Q: What does ωB97M-V/SMD//B3LYP-D4 with no outer waters give for the aqueous conversion of [Hf(C6H4O2)2(H2O)3] (distorted pentagonal bipyramidal, singlet, ligand bound by 4 phenolic O) to [Hf(C6H4O2)(C6H5O2)(OH)(H2O)2] (pentagonal bipyramidal, singlet, ligand bound by 3 phenolic O and 1 phenolic OH, protonated at coordinated phenolic O) (balanced by liquid water; ligand, in any protonation state: catecholate) (remark: not checked against measurements)?
A: The ΔG⦵ at 25 °C is 2.8 kJ/mol.

Task: estimate the LDA on r2SCAN+rVV10 geometries result for a shorted metal-ferroelectric-metal structure of Pca2_1 ZrO₂(001) with Mo(110) as top and bottom electrodes (8 cation planes thick, bcc Mo strained to fit the film, abrupt single-domain model, polarization counted from cubic fluorite, with 1/2 O removed for each outermost cation at its top interface, polarized away from the top interface) (remark: the same calculation in HSE06 missed its lab check).
Answer: E_C − E_F at the interface that the polarisation points away from 1.07 eV, conduction-band offset from the electrode Fermi level (P toward the interface) 1.13 eV, hole SBH at the interface on the tail side of the polarization vector 2.73 eV and depth of the valence-band maximum below the electrode Fermi level (P toward the interface) 2.68 eV

Q: What does PBEsol on HSE06 geometries give for Co_Ge in diamond-cubic Ge in Fd3̄m (at the measured lattice, charge 0, spin 1/2, about C3v symmetry, nucleus: Ge with 1 Co at 2.38 Å and 3 Ge at 2.44 to 2.47 Å, 2.38 Å from the atom with the most spin, mean of 3 alike) (remark: another electronic state than HSE06's; may be spin-contaminated; the isotropic part lacks core polarization)?
A: The isotropic hyperfine coupling A_iso of the ⁷³Ge nucleus is 0.35 MHz and the anisotropic ⁷³Ge hyperfine coupling constant b (A∥ = a + 2b) is 0.98 MHz.

Q: What does LAK on r2SCAN geometries give for an O atom (bonded to 1 Ga and 3 Zn; 3.07 Å from the defect) at an O vacancy holding one H (charge -1; as H on metal; the missing O was bonded to 4 Zn; nearest metals Zn at 1.7 Å, Zn at 2.0 Å, Zn at 2.3 Å, Zn at 2.7 Å and Zn at 3.3 Å) in amorphous Ga-Zn oxide (Ga:Zn = 1:2) (remark: such values missed their lab check; a learned potential made the glass; it may ionize in a larger cell; metals trap two of the electrons, and in HSE06 such forms are almost never as stable as charge +1; includes a lasting rearrangement of the glass)?
A: The ¹⁷O quadrupolar coupling constant C_Q is 1.68 MHz.

Q: What does r²SCAN give for CuAl2 in I4/mcm (C16 structure, in tension along [110], other stresses relaxed) (remark: the structure may change to another form before the highest stress; past the first instability in r2SCAN)?
A: The length of the most stretched Al–Al bond at 15% tensile strain is 3.120 Å, the length of the most stretched Al–Al bond at 17.5% tensile strain is 3.174 Å, the length of the most stretched Al–Al bond at 20% tensile strain is 3.249 Å, the length of the most stretched Al–Al bond at 22.5% tensile strain is 3.315 Å, the length of the most stretched Al–Al bond at 25% tensile strain is 3.357 Å and the length of the most stretched Al–Al bond at 26.2% tensile strain is 3.390 Å.

Q: What does r²SCAN give for Ru_Zr in orthorhombic PbZrO₃?
A: The shortest Ru–O separation, defect charge +1 is 1.93 Å, the off-center distance of the Ru dopant, charge state +1 is 0.06 Å, the shortest Ru–O separation, defect charge 0 is 1.94 Å, the off-center distance of the Ru dopant, charge state 0 is 0.06 Å, the shortest Ru–O separation, defect charge -1 is 2.05 Å and the off-center distance of the Ru dopant, charge state -1 is 0.07 Å.

Task: estimate the HSE06 ΔSCF on r2SCAN geometries result for a hydroxyl's O at interstitial H (charge -1; with two electrons trapped on metals) in a-GaZnO (Ga:Zn = 1:5) (remark: a learned potential made the glass; some sites may ionize in a larger cell; most sites include a lasting rearrangement of the glass; most sites are probably less stable than at charge +1).
Answer: dispersion (1 s.d.) of oxygen 1s core-level shifts among 30 sites 0.45 eV

Task: estimate the HSE06 ΔSCF on r2SCAN+rVV10 geometries result for a Si atom (in C6H16NSi; bonded to 2 H and N, and to 2 O of the surface) of reacted SiH3(NiPr2) (split into C6H16NSi (on Ga and O) and H (on Ga)) on clean β-Ga₂O₃(010) slab (coverage 0.73 per nm²) (remark: not checked against measurements; the surface is metastable, as it has a lower form; other products may be lower).
Answer: shift in Si 2p3/2 binding energy from that of Si bonded to 3 H and N in SiH₃(NiPr₂) vapor 1.61 eV

Task: estimate the TASK on r2SCAN geometries result for 4H-SiC (P63mc) with Be on 2.78% of the Si sites (1.3×10²¹ cm⁻³) (periodic array of neutral dopants, site beside 4 C (hexagonal), at the undoped r2SCAN lattice, site symmetry 3m, no spin-orbit coupling) (remark: not checked against measurements; another form is close in energy, and other methods may prefer it; one dopant per cell can't show mixed charge states).
Answer: number of mobile holes per impurity atom 2

Task: estimate the HSE result for the Al_B-Be_B associate in h-BN in P6₃/mmc (at the measured lattice, charge 0, spin 1/2, about C1 symmetry, nucleus: N with 1 B at 1.41 Å, 1 Be at 1.59 Å and 1 Al at 1.79 Å, with the most spin).
Answer: smallest-magnitude principal value of the ¹⁴N hyperfine tensor -14.3 MHz, ¹⁴N HFC principal value A_ii (second largest in magnitude) -15.3 MHz, largest-magnitude principal component of the nitrogen-14 hyperfine interaction 90.5 MHz and part of the ¹⁴N hyperfine constant a_iso due to core-electron spin polarization -34.7 MHz

Q: What does r²SCAN give for a Zn atom (bonded to 4 O; to 5 O without the defect; 2.50 Å from the defect) at an O vacancy (charge +2; the missing O was bonded to 2 In and 2 Zn; nearest metals Zn at 2.2 Å, In at 2.3 Å, In at 2.5 Å, Zn at 2.5 Å and In at 3.4 Å) in non-crystalline In–Ga–Zn oxide with [In]:[Ga]:[Zn] = 10:1:1 (remark: not checked against measurements; a learned potential made the glass; without the cell's charged background, about 0.2 eV higher per unit of positive charge; with the core hole its sign may differ)?
A: The initial-state ΔBE(Zn 1s) vs. the Zn mean in the defect-free film is 0.35 eV and the Zn 1s binding energy shift without final-state effects, relative to the same atom in the absence of the defect is 0.36 eV.

Q: What does r2SCAN with a full core hole give for an O atom (neighbours Ga at 1.86 Å (which has 4 O), Ga at 1.96 Å (5 O), Ga at 2.17 Å (5 O), In at 2.28 Å (7 O)) in a-InGaO (In:Ga = 1:2) (defect-free, quenched sample 1, 1 eV broadening, energy scale calibrated to ZnO's measured peak) (remark: such values missed their lab check; a learned potential made the glass)?
A: The onset energy of the oxygen K-edge NEXAFS spectrum at the 0.25 Mb level is 532.75 eV, the O K-edge absorption centroid position in the 528–548 eV window is 538.84 eV, the X-ray absorption peak energy E_p (O K edge, 1st of 4 peaks) is 534.3 eV, the O K-edge absorption peak energy (2nd of 4 peaks) is 536.3 eV, the energy of the 3rd of 4 absorption maxima at the oxygen K edge is 538.5 eV and the 4th peak energy in O K-XANES (of 4 peaks) is 543.5 eV.

Task: estimate the r2SCAN+rVV10 result for a surface Zn atom (bonded to 3 O, and to O of the adsorbate; 1.4 Å below the adsorbate-free surface's top heavy atom) beside intact adsorbed iPrOH on ZnO(0001) (wurtzite, hydroxylated, 5.6 bridging OH/nm²) (coverage 0.92 per nm²) (remark: the slab has an unscreened polarization field; at best metastable, as a reacted form is lower; a bond of the surface opens).
Answer: length of the shortest zinc–oxygen bond 1.93 Å, Zn-O bond length (max) 1.98 Å and r(Zn_surf–O_ads) 2.02 Å

Q: What does ωB97M-V/SMD//B3LYP-D4 with no outer waters give for the aqueous conversion of [Fe(C2H3O2)2(H2O)4] (octahedral, quintet, ligand bound by 2 carboxyl O) to [Fe(C2H3O2)2(H2O)2] (octahedral, quintet, ligand bound by 4 carboxyl O) (balanced by liquid water; ligand, in any protonation state: acetate) (remark: not checked against measurements)?
A: The ΔG⦵ at 25 °C is -4.5 kJ/mol.

Task: estimate the r²SCAN result for the defect complex of Mn_Al with off-centre O_Ni in NiAl in Pm3̄m (CsCl type structure, 108-site supercell, 3.24 Å apart, on lattice sites 2.48 Å apart, sharing 1 host neighbour, O beside 4 Al and 1 Ni).
Answer: relaxation volume change ΔV_rel on pairing 0.0 Å^3, largest displacement among the host lattice atoms 0.29 Å, q_Bader(Mn) 0.57 e, d_min(Mn-Ni) 2.50 Å, off-center displacement of Mn 0.06 Å and q_Bader(O) -1.71 e

Q: What does r2SCAN+rVV10 on rev-vdW-DF2 geometries give for an ordered monolayer of the thiol C11H22S (R-SH → RS* + H*, R = undec-10-enyl, H* on a surface anion) on pristine AlN(101̄0) (remark: not checked against measurements; a small difference, which magnifies errors)?
A: The incremental reaction energy per added molecule (2.59 → 3.24 nm⁻², negative if exothermic) is -4.0 eV and the incremental reaction energy per added molecule (3.24 → 4.32 nm⁻², negative if exothermic) is -3.8 eV.

Task: estimate the r2SCAN+rVV10//rev-vdW-DF2 result for the reaction Ni(iPr-amd)2(g) + 2 SiH4(g) → NiSi2(s) + 2 CH3CH(CH3)NCHCH3(g) + 2 CH3CN(g) + C2H4(g) + 5 H2(g) (iPr-amd: N,N'-diisopropylacetamidinate) (remark: this method missed its lab check, putting depositions too far uphill).
Answer: electronic reaction energy ΔE_r 2.26 eV, free energy change of the reaction at 200 °C, 1 bar of each gas -3.40 eV, free energy change of the reaction at 300 °C, 1 bar of each gas -4.42 eV and free energy change of the reaction at 400 °C, 1 bar of each gas -5.45 eV

Q: What does G0W0@ωB97X-D3(BJ)//ωB97X-D3(BJ) give for gaseous SeH(NEt2) (name: (diethylamido)hydridoselenium) (remark: not checked against measurements)?
A: The binding energy of occupied level 14 counted down from the HOMO, degenerate levels counted once is 20.3 eV, the binding energy of occupied level 15 counted down from the HOMO, degenerate levels counted once is 22.0 eV, the binding energy of occupied level 16 counted down from the HOMO, degenerate levels counted once is 23.3 eV, the binding energy of occupied level 17 counted down from the HOMO, degenerate levels counted once is 24.5 eV and the binding energy of occupied level 18 counted down from the HOMO, degenerate levels counted once is 28.2 eV.

Q: What does r2SCAN on HSE06 geometries give for the Si_La-Hᵢ associate in hexagonal La₂O₃ (charge +1, spin 1/2, about C1 symmetry, nucleus: La with 7 O at 2.34 to 2.80 Å, 3.85 Å from the atom with the most spin) (remark: hardly checked against measurements for such a metal; this charge is never the stable one; probably depends on the cell's size; the orbital term is left out, and may be large; the isotropic part lacks core polarization)?
A: The ¹³⁹La isotropic hyperfine coupling constant is 22.0 MHz and the b(¹³⁹La) (A∥ = a_iso + 2b) is -0.38 MHz.

Task: estimate the HSE result for Mg on In's site next to Zn on In's site in bixbyite In2O3 in Ia-3 (charge -1, spin 1/2, on the In site with 6 O at a mean 2.18 Å and the In site with 6 O at a mean 2.19 Å, about C1 symmetry, nucleus: In with 6 O at 2.14 to 2.26 Å, 2.26 Å from the atom with the most spin) (remark: this charge is never the stable one).
Answer: quadrupolar coupling constant C_Q of ¹¹⁵In 171 MHz, η_Q 0.75, Voronoi spin population of the atom -0.005 electrons, l = 0 projected spin population in the atom's PAW sphere -0.003 electrons, atomic p spin population ρ_p (PAW sphere) -0.005 electrons and atomic d spin population ρ_d (PAW sphere) -0.001 electrons

Task: estimate the TASK on r2SCAN geometries result for ZnSe (space group F-43m) doped with As to 1.4×10²¹ cm⁻³ (6.25% substitution of Se) (periodic array of neutral dopants, at the undoped r2SCAN lattice, no spin-orbit coupling) (remark: not checked against measurements).
Answer: number of mobile holes per impurity atom 1

Q: What does r2SCAN+rVV10 give for a neutral N atom on Si's site in adsorbate-free Si(001)-(2×1) strained biaxially by +3.0% in the surface plane (2.51 nm² cell) (remark: this method missed its lab check; a bare dimer is flat rather than buckled in some state; includes a rearrangement of the surface; its electronic state is in doubt; on this stretched face a flat dimer may be lower)?
A: The segregation energy from the ninth to the third atomic layer (between the dimer rows), negative if favourable is 0.05 eV.

Q: What does r2SCAN molecular dynamics give for the recoil ejection of AlF from the surface of rearranged form of amorphous Al2O3 with F (kick along the outward normal to the group AlF as a whole, which has 3 Al-O bonds to the surface and whose Al lies 1.40 Å below the highest atom, 1.11 nm² cell at 0 K, one trajectory after a recoil of 18.28 eV) (remark: a learned potential made the glass)?
A: The change in potential energy ΔU at t = 62.06 fs is 12.12 eV and the change in potential energy ΔU at t = 76.72 fs is 12.61 eV.

Task: estimate the HSE result for an O vacancy with added N near the interface of orthorhombic HfO₂(100) on amorphous SiO₂ (0.7 Å into the orthorhombic HfO2 from interface 1) (remark: one site in one model; this method missed its lab check).
Answer: A_iso(14N) of the atom with the highest spin population, q = +2 29.5 MHz